Ir(acac)3* ⟶ Ir(CH$_{3}$C(O)CC(CH$_{3}$)O)(acac)2* + H* over Ir(211) at a precoverage of 5.5 CO nm⁻² (1.82 nm² cell, acac: acetylacetonate) was studied in harmonic transition-state theory on optB88-vdW//rev-vdW-DF2 (remark: the same calculation in rev-vdW-DF2 missed its lab check on clean surfaces' barriers; any barrier to entering the layer is left out; may be too fast, as any rise to the separated fragments isn't counted), where its log10 of the reaction probability per collision from the gas (300 °C, if the layer doesn't block it) equals 0.0. an extra C atom in amorphous Ta50N32O18 (mean over cells, without zero-point energy) was studied in RPBE on rescaled r2SCAN geometries (remark: not checked against measurements; a most stable site has a host atom moved to another place, and a lower one may have been missed; a cell of the glass isn't fully settled; the settled glass's own saddles weren't calculated, which makes the barrier unsure; leaves out a cell with no converged saddle; for H in metallic glasses such barriers are mostly above the measured ones; a learned potential made the glass), where its activation energy of diffusion equals 3.40 eV. Within harmonic transition-state theory on r2SCAN+rVV10//rev-vdW-DF2, SiH$_{3}$SiH$_{2}$SiH$_{2}$(ads) → SiH$_{2}$SiH$_{2}$(ads) + SiH$_{3}$(ads) on Mo/Si-terminated t-MoSi$_{2}$(110) (remark: the same calculation in rev-vdW-DF2 missed its lab check on barriers) is found to have a log10 of the backward rate constant in s⁻¹ (300 °C, per site at unit coverages) of 10.2. A surface O atom (bonded to Si, and to Al of the adsorbate; 0.3 Å below the adsorbate-free surface's top heavy atom) beside the adsorbed product of the step O-AlMe(OiPr)* → O-AlHMe* + Me2C=O (earlier: AlMe2(OiPr) monomer binds at O-H and loses Me as CH4) on α-cristobalite SiO$_{2}$(101) surface with 4.9 single silanol groups per nm² (adsorbed at an areal density of 0.61/nm²) was studied in HSE06 ΔSCF on r2SCAN+rVV10 geometries (remark: its lab check passed, but had no case like this; the product may have lower forms), where its core-level O 1s binding energy (from the vacuum level of the adsorbate-free surface, calibrated to one measured line) equals 536.65 eV and its core-level O 1s binding-energy shift (relative to the substrate's own line) equals -1.30 eV. *MoF$_{5}$ → *MoF$_{4}$ + *F on C$_{2}$H$_{5}$*-precovered Mo(110), 3.6 C$_{2}$H$_{5}$* nm⁻² (1.12 nm² of surface per periodic cell) was studied in harmonic transition-state theory on optB88-vdW//rev-vdW-DF2 (remark: the same calculation in rev-vdW-DF2 missed its lab check on clean surfaces' barriers; may be too fast, as any rise to the separated fragments isn't counted), where its log10 of the reaction probability per collision from the gas (300 °C, if the layer doesn't block it) equals 0.0. Within ωB97M(2) with measured sublimation enthalpies and rev-vdW-DF2's formation energy of the solid, the reaction 2 Ni(iPr-dad)2(g) + 3 Al(CH3CH(CH2)CH3)3(g) → Ni2Al3(s) + 9 CH3C(CH2)CH3(g) + 8 CH3CCH(g) + 8 HCN(g) + 33/2 H2(g) (iPr-dad: 1,4-diisopropyl-1,4-diazabutadiene) (remark: the same calculation in ωB97M-V missed its lab check) is found to have a reaction enthalpy at 298 K of 30.21 eV. a single Nb adatom on monolayer 1T-ZrS2 was studied in transition-state theory on r2SCAN+rVV10 (remark: this method missed its lab check on barriers; may depend on the cell and k-mesh), where its rate per path of hopping in the easiest direction (25 °C) equals 1.1e-10 s⁻¹, its rate per path of hopping in the easiest direction (100 °C) equals 4.1e-06 s⁻¹, its rate per path of hopping in the easiest direction (250 °C) equals 0.67 s⁻¹ and its rate per path of hopping in the easiest direction (400 °C) equals 520 s⁻¹. The reaction In-O + HCl → In-Cl + H-O of one molecule with one In-O bond in InGaZnO$_{4}$ in non-crystalline form (at one typical 2.2 Å bond of the attacked InO5 unit, leaving-group O attached to 2 Zn and 2 In, its other bonds at 103°, 104° and 105° to this one) was studied in PBE0-D3(BJ) on r2SCAN+rVV10 geometries (remark: a learned potential made the glass; the molecule falls apart with no barrier), where its calculated gap of the cell at Γ (in the product) equals 3.26 eV. The Fe$_\text{Si}$ defect in 3C-carborundum (F-43m, No. 216) (M$_{tot}$ = 4 μ_B at q = 0, M$_{tot}$ = 5 μ_B at q = -1) was studied in DFT (r2SCAN), where its mass-weighted displacement ΔQ between the charge states (0/-1) equals 0.72 amu^½ Å and its largest displacement of an atom between the charge states (0/-1) equals 0.05 Å. Within DFT (r2SCAN), a Mn$_\text{Ga}$-B$_\text{Ga}$ pair in GaN (gallium mononitride) (charge +1, C1 symmetry, local vibrational mode: the 5th highest of 10, in a phonon gap) (remark: its lab check passed, but had no case like this) is found to have an isotope shift of the harmonic wavenumber (¹⁰B in place of ¹¹B at the defect's B) of 2.3 cm-1. Within r2SCAN on HSE06 geometries, Ba on Hf's site next to Sn on Hf's site in monoclinic HfO2 (P21/c) (charge -1, spin 1/2, about C1 symmetry, nucleus: O with 3 Hf at 2.05 to 2.11 Å, 2.61 Å from the atom with the most spin) (remark: in a test radical the isotropic part was over 25% off the all-electron value) is found to have an isotropic ¹⁷O hyperfine coupling a of -9.72 MHz and an axial ¹⁷O hyperfine coupling b (A∥ = a + 2b) of -5.56 MHz. Within ωB97M-V/SMD//B3LYP-D4, the aqueous cleavage of the Si-Ge bond of Si(GeH3)(OH)2-GeH3 (a cluster model of SiGe) by HF2⁻ (2 further explicit waters, etchant at 1 mol/L, associative path) (remark: this method missed its lab check) is found to have an electronic energy of the reactant complex relative to the separated reactants of -43.9 kJ/mol, an electronic energy of the first transition state relative to the separated reactants (Si-F forms) of -12.5 kJ/mol, an electronic energy of the first intermediate relative to the separated reactants (adduct) of -33.5 kJ/mol, an electronic energy of the second transition state relative to the separated reactants (Si-Ge breaks) of -23.2 kJ/mol, an electronic energy of the second intermediate relative to the separated reactants (with the bond broken and a new group on the center) of -39.9 kJ/mol and an electronic energy of the third transition state relative to the separated reactants (3 H transfers) of -20.4 kJ/mol.